{"formula": "amorphous-phase GeSe2", "case": "reaction Se-Se + H2S → Se-SH + H-Se of one molecule with one Se-Se bond, at one 2.36 Å bond picked as typical, with the attacked Se bonded to 1 Se and 1 Ge, and the leaving Se to 1 Ge and 1 Se at an angle of 98° to the bond", "xc": "r2SCAN+rVV10", "remark": "a learned potential made the glass", "ZPE correction to the energy of the reactant complex (relative to the isolated molecule and pristine glass) [eV]": 0.06, "reaction-energy zero-point correction ΔZPE (free gas and pristine glass as reference) [eV]": 0.05}
{"formula": "amorphous-phase CaMgSi2O6", "case": "reaction Ca-O + H2 → Ca-H + H-O of one molecule with one Ca-O bond, at one 2.45 Å bond picked for a low product, with the attacked Ca bonded to 5 O, and the leaving O to 1 Si, 1 Mg and 1 Ca at angles of 98° and 137° to the bond", "xc": "r2SCAN+rVV10", "remark": "a learned potential made the glass; other bonds change too", "ZPE correction to the energy of the reactant complex (relative to the isolated molecule and pristine glass) [eV]": 0.15, "ΔE_ZPE at the TS (vs. free gas + empty glass) [eV]": 0.18, "reaction-energy zero-point correction ΔZPE (free gas and pristine glass as reference) [eV]": 0.22}
{"formula": "amorphous-phase GeO2", "case": "reaction Ge-O + HCl → Ge-Cl + H-O of one molecule with one Ge-O bond, at one 1.75 Å bond picked as typical, with the attacked Ge bonded to 4 O, and the leaving O to 2 Ge at an angle of 126° to the bond", "xc": "r2SCAN+rVV10", "remark": "a learned potential made the glass", "ZPE correction to the energy of the reactant complex (relative to the isolated molecule and pristine glass) [eV]": 0.06, "reaction-energy zero-point correction ΔZPE (free gas and pristine glass as reference) [eV]": 0.13}
{"formula": "a-SiOCN (11 at.% H, Si40O40N18C10H14 supercell)", "case": "reaction Si-O + H2S → Si-SH + H-O of one molecule with one Si-O bond, at one 1.63 Å bond picked for a low transition state, with the attacked Si bonded to 4 O, and the leaving O to 2 Si at an angle of 156° to the bond", "xc": "r2SCAN+rVV10", "remark": "the glass is a bond-switching model", "ZPE correction to the energy of the reactant complex (relative to the isolated molecule and pristine glass) [eV]": 0.03, "ΔE_ZPE at the TS (vs. free gas + empty glass) [eV]": 0.03, "reaction-energy zero-point correction ΔZPE (free gas and pristine glass as reference) [eV]": 0.16}
{"formula": "amorphous-phase TiSi2O6", "case": "reaction Si-O + H2O → Si-OH + H-O of one molecule with one Si-O bond, at one 1.61 Å bond picked as typical, with the attacked Si bonded to 4 O, and the leaving O to 2 Si at an angle of 134° to the bond", "xc": "r2SCAN+rVV10", "remark": "a learned potential made the glass; other bonds change too; counted from a lower form of the glass", "ZPE correction to the energy of the reactant complex (relative to the isolated molecule and pristine glass) [eV]": 0.13}
{"formula": "amorphous SiO2 of ordinary density, built by bond switching", "case": "reaction Si-O + HCl → Si-Cl + H-O of one molecule with one Si-O bond, at one 1.64 Å bond picked for a low transition state, with the attacked Si bonded to 4 O, and the leaving O to 2 Si at an angle of 113° to the bond", "xc": "r2SCAN+rVV10", "remark": "the glass is a bond-switching model", "ZPE correction to the energy of the reactant complex (relative to the isolated molecule and pristine glass) [eV]": 0.06, "reaction-energy zero-point correction ΔZPE (free gas and pristine glass as reference) [eV]": 0.13}
{"formula": "amorphous-phase Ga2O3", "case": "reaction Ga-O + H2 → Ga-H + H-O of one molecule with one Ga-O bond, at one 1.87 Å bond picked as typical, with the attacked Ga bonded to 4 O, and the leaving O to 3 Ga at angles of 111° and 121° to the bond", "xc": "r2SCAN+rVV10", "remark": "a learned potential made the glass; other bonds change too", "ZPE correction to the energy of the reactant complex (relative to the isolated molecule and pristine glass) [eV]": 0.21}
{"formula": "BPSG with an atomic ratio B:P:Si = 3:2:14 (modeled as Si28B6P4O75)", "case": "reaction Si-O + H2S → Si-SH + H-O of one molecule with one Si-O bond, at one 1.62 Å bond picked as typical, with the attacked Si bonded to 4 O, and the leaving O to 2 Si at an angle of 136° to the bond", "xc": "r2SCAN+rVV10", "remark": "the glass is a bond-switching model", "ZPE correction to the energy of the reactant complex (relative to the isolated molecule and pristine glass) [eV]": 0.10, "ΔE_ZPE at the TS (vs. free gas + empty glass) [eV]": 0.01, "reaction-energy zero-point correction ΔZPE (free gas and pristine glass as reference) [eV]": 0.15}